Calculations on an In atom (with a share of the trapped electrons; neighbours O at 2.12, 2.14, 2.16 and 2.33 Å; nearest metal In at 2.90 Å; 3.68 Å from the defect) at an O vacancy holding one H (charge -1; as H on metal; the missing O was bonded to 3 In; nearest metals In at 2.0 Å, In at 2.2 Å, In at 2.3 Å, Ga at 3.2 Å and Zn at 3.6 Å) in amorphous InGaZnO4 of low density (4.75 g/cm³) with HSE06 on r²SCAN geometries (remark: such values missed their lab check, which had only other elements; a learned potential made the glass; it may ionize in a larger cell; metals trap two of the electrons, and in HSE06 such forms are almost never as stable as charge +1) yield a ¹¹⁵In NMR quadrupolar coupling parameter C_Q of 132 MHz and an electric-field-gradient (EFG) asymmetry η of 0.70.

With r2SCAN, we obtain for an In atom (with a share of the trapped electrons; neighbours O at 2.13, 2.13 and 2.26 Å; nearest metal In at 2.81 Å; 1.49 Å from the defect) at an O vacancy (charge 0; the missing O was bonded to 3 In; nearest metals In at 1.5 Å, In at 2.1 Å, In at 2.5 Å, Zn at 2.8 Å and Zn at 3.3 Å) in amorphous In-Ga-Zn oxide (In:Ga:Zn = 4:2:3) (remark: such values missed their lab check, which had only other elements; a learned potential made the glass) a ¹¹⁵In NMR quadrupolar coupling parameter C_Q of 268 MHz and an electric-field-gradient (EFG) asymmetry η of 0.48.

Calculations on an In atom (bonded to 6 O at 2.08 to 2.60 Å) in amorphous 2:1:1 indium-gallium-zinc oxide (non-defective cell, melt-quench realization 2) with HSE06 on r²SCAN geometries (remark: such values missed their lab check, which had only other elements; a learned potential made the glass) yield a ¹¹⁵In NMR quadrupolar coupling parameter C_Q of 109 MHz.

With LAK on r²SCAN geometries, we obtain for an In atom (bonded to 6 O; 2.55 Å from the defect) at interstitial H (charge +1; as a hydroxyl; nearest metals Ga at 2.3 Å, In at 2.5 Å, Ga at 2.7 Å, Ga at 2.8 Å and In at 3.1 Å) in a-InGaO (In:Ga = 1:2) (remark: such values missed their lab check, which had only other elements; a learned potential made the glass) a ¹¹⁵In NMR quadrupolar coupling parameter C_Q of 159 MHz.

Calculations on an In atom (bonded to 5 O; 3.61 Å from the defect) at an O vacancy (charge 0; the missing O was bonded to 3 In; nearest metals In at 1.5 Å, In at 2.0 Å, In at 2.3 Å, In at 3.4 Å and In at 3.6 Å) in In2O3 (amorphous) with r2SCAN (remark: such values missed their lab check, which had only other elements; a learned potential made the glass; it may ionize in a larger cell) yield a ¹¹⁵In NMR quadrupolar coupling parameter C_Q of -224 MHz and an electric-field-gradient (EFG) asymmetry η of 0.75.

Calculations on an In atom (bonded to 6 O; 2.92 Å from the defect) at an O vacancy holding two H (charge +2; as one H on metal and a hydroxyl; the missing O was bonded to 4 In; nearest metals In at 2.1 Å, In at 2.2 Å, In at 2.7 Å, In at 3.1 Å and In at 3.5 Å) in a-InZnO (In:Zn = 2:1) with HSE06 on r²SCAN geometries (remark: such values missed their lab check, which had only other elements; a learned potential made the glass) yield a ¹¹⁵In NMR quadrupolar coupling parameter C_Q of -221 MHz.

Calculations on an In atom (bonded to 5 O; 2.03 Å from the defect) at an O vacancy (charge +2; the missing O was bonded to 3 In and 1 Zn; nearest metals In at 2.0 Å, In at 2.2 Å, In at 2.6 Å, Zn at 2.8 Å and Zn at 2.9 Å) in a-InZnO (In:Zn = 1:3) with r2SCAN (remark: such values missed their lab check, which had only other elements; a learned potential made the glass; includes a lasting rearrangement of the glass) yield a ¹¹⁵In NMR quadrupolar coupling parameter C_Q of -315 MHz and an electric-field-gradient (EFG) asymmetry η of 0.78.

Calculations on an In atom (bonded to 5 O; to 6 O without the defect; 3.17 Å from the defect) at interstitial H (charge -1; as a hydroxyl; nearest metals In at 2.5 Å, Ga at 2.5 Å, In at 2.6 Å, In at 2.6 Å and In at 2.9 Å) in a-InGaO (In:Ga = 2:1) with HSE06 on r²SCAN geometries (remark: such values missed their lab check, which had only other elements; a learned potential made the glass; it may ionize in a larger cell; metals trap two of the electrons, and in HSE06 such forms are almost never as stable as charge +1; includes a lasting rearrangement of the glass) yield a ¹¹⁵In NMR quadrupolar coupling parameter C_Q of 206 MHz.

Calculations on an In atom (bonded to 5 O at 2.02 to 2.28 Å) in amorphous In-Ga-Zn oxide (In:Ga:Zn = 10:1:1) (defect-free, quenched sample 3) with r²SCAN with semicore states (remark: such values missed their lab check, which had only other elements; a learned potential made the glass) yield a ¹¹⁵In NMR quadrupolar coupling parameter C_Q of -379 MHz.

Calculations on an In atom (bonded to 5 O and 1 H; to 5 O without the defect; 1.80 Å from the defect) at interstitial H (charge -1; as H on metal; nearest metals Ga at 1.6 Å, In at 1.8 Å, Ga at 3.3 Å, In at 3.3 Å and In at 3.5 Å) in a-InGaO (In:Ga = 1:1) with LAK on r²SCAN geometries (remark: such values missed their lab check, which had only other elements; a learned potential made the glass; usually not the lowest form at this charge; includes a lasting rearrangement of the glass) yield a ¹¹⁵In NMR quadrupolar coupling parameter C_Q of 171 MHz.

With r2SCAN, we obtain for an In atom (with a share of the trapped electrons; neighbours O at 2.11, 2.13 and 2.17 Å; nearest metal Zn at 2.63 Å; 1.23 Å from the defect) at an O vacancy (charge 0; the missing O was bonded to 1 In and 2 Zn; nearest metals In at 1.2 Å, Zn at 2.3 Å, Zn at 2.4 Å, In at 3.0 Å and Zn at 3.1 Å) in amorphous In-Ga-Zn oxide (In:Ga:Zn = 2:1:3) (remark: such values missed their lab check, which had only other elements; a learned potential made the glass; includes a lasting rearrangement of the glass; the sign means little, as η is near 1) a ¹¹⁵In NMR quadrupolar coupling parameter C_Q of -173 MHz and an electric-field-gradient (EFG) asymmetry η of 0.96.

Calculations on an In atom (bonded to 5 O at 2.08 to 2.21 Å) in amorphous 3:1:1 indium-gallium-zinc oxide (non-defective cell, melt-quench realization 1) with LAK on r²SCAN geometries (remark: such values missed their lab check, which had only other elements; a learned potential made the glass) yield a ¹¹⁵In NMR quadrupolar coupling parameter C_Q of 160 MHz.

Calculations on an In atom (bonded to 5 O; 3.03 Å from the defect) at interstitial H (charge +1; as a hydroxyl; nearest metals In at 2.7 Å, In at 2.8 Å, In at 2.8 Å, In at 3.0 Å and In at 3.0 Å) in a-InGaO (In:Ga = 3:1) with r2SCAN (remark: such values missed their lab check, which had only other elements; a learned potential made the glass; includes a lasting rearrangement of the glass) yield a ¹¹⁵In NMR quadrupolar coupling parameter C_Q of 122 MHz and an electric-field-gradient (EFG) asymmetry η of 0.35.

With HSE06 on r²SCAN geometries, we obtain for an In atom (bonded to 5 O and 1 H; to 6 O without the defect; 2.08 Å from the defect) at an O vacancy holding one H (charge -1; as H on metal; the missing O was bonded to 3 In and 1 Zn; nearest metals In at 1.7 Å, In at 2.1 Å, In at 2.5 Å, In at 2.7 Å and Zn at 3.7 Å) in amorphous 3:1:2 indium-gallium-zinc oxide (remark: such values missed their lab check, which had only other elements; a learned potential made the glass; it may ionize in a larger cell; metals trap two of the electrons, and in HSE06 such forms are almost never as stable as charge +1) a ¹¹⁵In NMR quadrupolar coupling parameter C_Q of -183 MHz.

With LAK on r²SCAN geometries, we obtain for an In atom (bonded to 6 O; 3.97 Å from the defect) at interstitial H (charge +1; as a hydroxyl; nearest metals Ga at 2.4 Å, Zn at 2.8 Å, In at 2.8 Å, In at 3.4 Å and In at 3.5 Å) in amorphous 2:3:1 indium-gallium-zinc oxide (remark: such values missed their lab check, which had only other elements; a learned potential made the glass) a ¹¹⁵In NMR quadrupolar coupling parameter C_Q of -220 MHz.

With HSE06 on r²SCAN geometries, we obtain for an In atom (bonded to 6 O at 2.16 to 2.28 Å) in amorphous 5:1:3 indium-gallium-zinc oxide (non-defective cell, melt-quench realization 1) (remark: such values missed their lab check, which had only other elements; a learned potential made the glass) a ¹¹⁵In NMR quadrupolar coupling parameter C_Q of -151 MHz.